First-principles data

At the LAK on r²SCAN geometries level, an O vacancy holding one H (charge 0; as H on metal; the missing O was bonded to 2 In and 2 Zn; nearest metals Zn at 1.9 Å, In at 2.3 Å, In at 2.3 Å, Zn at 2.5 Å and Zn at 3.1 Å) in a-InGaZnO (In:Ga:Zn = 3:1:1) (remark: not checked against measurements; a learned potential made the glass; it may ionize in a larger cell; this form is never the stable one in HSE06) shows a second-moment width √M_2 of the full In, Ga and H ESR hyperfine envelope of 495.1 mT, a second-moment width √M_2 of the full In, Ga and H ESR hyperfine envelope omitting the nucleus with the largest share of M_2 of 20.0 mT and a spin PR (fraction of the ~170-atom supercell) of 0.039.
At the r2SCAN level, an O vacancy holding one H (charge 0; as H on metal; the missing O was bonded to 1 In, 1 Ga and 1 Zn; nearest metals In at 1.9 Å, Ga at 1.9 Å, Zn at 2.3 Å, Ga at 3.5 Å and Ga at 3.7 Å) in amorphous In-Ga-Zn oxide (In:Ga:Zn = 1:4:1) (remark: not checked against measurements; a learned potential made the glass; it may ionize in a larger cell; this form is never the stable one in HSE06) shows a second-moment width √M_2 of the full In, Ga and H ESR hyperfine envelope of 582.9 mT, a second-moment width √M_2 of the full In, Ga and H ESR hyperfine envelope omitting the nucleus with the largest share of M_2 of 105.5 mT and a spin PR (fraction of the ~170-atom supercell) of 0.058.
According to HSE06 on r²SCAN geometries, an O vacancy (charge +1; the missing O was bonded to 2 Ga and 1 Zn; nearest metals Ga at 1.9 Å, Zn at 2.5 Å, Zn at 2.9 Å, Ga at 3.2 Å and Ga at 3.5 Å) in amorphous Ga-Zn-O with Ga:Zn = 2:1 (remark: not checked against measurements; a learned potential made the glass; this form is never the stable one in HSE06) has a second-moment width √M_2 of the full In, Ga and H ESR hyperfine envelope of 114.6 mT, a second-moment width √M_2 of the full In, Ga and H ESR hyperfine envelope omitting the nucleus with the largest share of M_2 of 9.8 mT and a spin PR (fraction of the ~170-atom supercell) of 0.024.
At the HSE06 on r²SCAN geometries level, an O vacancy holding one H (charge 0; as H on metal; the missing O was bonded to 1 In, 1 Ga and 1 Zn; nearest metals Zn at 1.7 Å, Ga at 1.8 Å, In at 2.3 Å, Zn at 3.4 Å and Zn at 3.5 Å) in a-InGaZnO (In:Ga:Zn = 5:1:6) (remark: not checked against measurements; a learned potential made the glass; it may ionize in a larger cell; this form is never the stable one in HSE06) shows a second-moment width √M_2 of the full In, Ga and H ESR hyperfine envelope of 74.0 mT, a second-moment width √M_2 of the full In, Ga and H ESR hyperfine envelope omitting the nucleus with the largest share of M_2 of 11.4 mT and a spin PR (fraction of the ~160-atom supercell) of 0.038.
At the LAK on r²SCAN geometries level, an O vacancy with one H 2.3 Å away (charge 0; as H on metal; the missing O was bonded to 2 In and 1 Ga; the metals nearest to the vacant site are Ga at 1.6 Å, In at 1.9 Å, In at 3.3 Å, In at 3.4 Å and Ga at 3.6 Å) in a-InGaZnO (In:Ga:Zn = 2:3:1) (remark: not checked against measurements; a learned potential made the glass; this form is never the stable one in HSE06) shows a second-moment width √M_2 of the full In, Ga and H ESR hyperfine envelope of 194.2 mT, a second-moment width √M_2 of the full In, Ga and H ESR hyperfine envelope omitting the nucleus with the largest share of M_2 of 38.8 mT and a spin PR (fraction of the ~170-atom supercell) of 0.045.
At the HSE06 on r²SCAN geometries level, an O vacancy (charge +1; the missing O was bonded to 1 In and 2 Ga; nearest metals In at 2.1 Å, Ga at 2.2 Å, Ga at 2.4 Å, Ga at 2.8 Å and Ga at 2.8 Å) in amorphous In-Ga-O with In:Ga = 1:5 (remark: not checked against measurements; a learned potential made the glass; this form is never the stable one in HSE06) shows a second-moment width √M_2 of the full In, Ga and H ESR hyperfine envelope of 714.9 mT, a second-moment width √M_2 of the full In, Ga and H ESR hyperfine envelope omitting the nucleus with the largest share of M_2 of 6.2 mT and a spin PR (fraction of the ~180-atom supercell) of 0.020.
At the r2SCAN level, an O vacancy with one H 2.5 Å away (charge 0; as H on metal; the missing O was bonded to 1 In, 1 Ga and 2 Zn; the metals nearest to the vacant site are Ga at 1.8 Å, Zn at 2.1 Å, In at 2.4 Å, Zn at 2.5 Å and Ga at 3.3 Å) in a-InGaZnO (In:Ga:Zn = 1:1:4) (remark: not checked against measurements; a learned potential made the glass; this form is never the stable one in HSE06) shows a second-moment width √M_2 of the full In, Ga and H ESR hyperfine envelope of 69.3 mT, a second-moment width √M_2 of the full In, Ga and H ESR hyperfine envelope omitting the nucleus with the largest share of M_2 of 7.5 mT and a spin PR (fraction of the ~160-atom supercell) of 0.044.
At the HSE06 on r²SCAN geometries level, an O vacancy with one H 2.4 Å away (charge 0; as H on metal; the missing O was bonded to 2 In and 1 Zn; the metals nearest to the vacant site are In at 1.9 Å, In at 2.3 Å, Zn at 2.4 Å, In at 3.2 Å and Zn at 3.3 Å) in a-InGaZnO₄ (low density, 5.53 g/cc) (remark: not checked against measurements; a learned potential made the glass; this form is never the stable one in HSE06) shows a second-moment width √M_2 of the full In, Ga and H ESR hyperfine envelope of 502.8 mT, a second-moment width √M_2 of the full In, Ga and H ESR hyperfine envelope omitting the nucleus with the largest share of M_2 of 20.7 mT and a spin PR (fraction of the ~170-atom supercell) of 0.025.
According to HSE06 on r²SCAN geometries, an O vacancy with one H 2.0 Å away (charge 0; as H on metal; the missing O was bonded to 1 In, 1 Ga and 1 Zn; the metals nearest to the vacant site are Ga at 1.7 Å, In at 2.3 Å, Zn at 2.6 Å, Zn at 2.9 Å and Ga at 3.4 Å) in a-InGaZnO (In:Ga:Zn = 2:1:1) (remark: not checked against measurements; a learned potential made the glass; this form is never the stable one in HSE06) has a second-moment width √M_2 of the full In, Ga and H ESR hyperfine envelope of 104.9 mT, a second-moment width √M_2 of the full In, Ga and H ESR hyperfine envelope omitting the nucleus with the largest share of M_2 of 16.2 mT and a spin PR (fraction of the ~170-atom supercell) of 0.027.
At the r2SCAN level, an O vacancy holding one H (charge 0; with one electron trapped on metals) in amorphous Ga-Zn oxide (Ga:Zn = 1:2) (remark: not checked against measurements; a learned potential made the glass; such forms are almost never the stable ones; some sites may ionize in a larger cell; some sites aren't minima in HSE06) shows a standard deviation σ of the entire electron paramagnetic resonance spectrum due to indium, gallium and hydrogen hyperfine splittings, mean of 24 sites of 60.8 mT, a second-moment width √M_2 of the whole EPR spectrum from In, Ga and H hyperfine couplings (lowest of 24 sites) of 1.7 mT, an rms width of the whole ESR spectrum from In, Ga and H hyperfine splittings (largest of 24 sites) of 128.3 mT and a 1σ dispersion across 24 sites of the root-mean-square width of the complete electron paramagnetic resonance spectrum from In, Ga and H hyperfine couplings of 45.2 mT.
At the HSE06 on r²SCAN geometries level, an O vacancy holding one H (charge 0; as H on metal; the missing O was bonded to 1 Ga and 3 Zn; nearest metals Zn at 1.8 Å, Zn at 1.9 Å, Ga at 1.9 Å, Ga at 2.9 Å and Zn at 3.0 Å) in amorphous Ga-Zn-O with Ga:Zn = 1:1 (remark: not checked against measurements; a learned potential made the glass; it may ionize in a larger cell; this form is never the stable one in HSE06) shows a second-moment width √M_2 of the full In, Ga and H ESR hyperfine envelope of 156.1 mT, a second-moment width √M_2 of the full In, Ga and H ESR hyperfine envelope omitting the nucleus with the largest share of M_2 of 8.5 mT and a spin PR (fraction of the ~160-atom supercell) of 0.025.